Calculated properties

HSE06-D3(BJ)//r2SCAN+rVV10 with a CCSD(T) cluster correction predicts that the etch step (*O)3SiF + H2S(g) → (*O)2SiF(SH) + *OH (H2S breaking the Si-O back bond) on single-silanol-terminated (101) surface of α-cristobalite SiO2 with a hydroxyl density of 4.9 nm⁻² (1.63 nm² cell) (remark: not checked against measurements) has an adsorption energy before reaction (negative if bound) of -0.49 eV and a reaction energy (from the separated reactants to the product) of 1.28 eV. RPBE//r2SCAN+rVV10 predicts that the reaction SiH2I2(g) → SiH2I* + I* (dissociative adsorption; the two halves go to neighbouring atoms of two dimers in one row) at whichever two nearby dimer atoms give the lowest path (bare Si and bare Si) on clean Si(001)-2x1 (2.36 nm² cell) (remark: not checked against measurements) has an adsorption energy before reaction (negative if bound) of 0.04 eV and a reaction energy (from the separated reactants to the product, at the best site found) of -1.88 eV.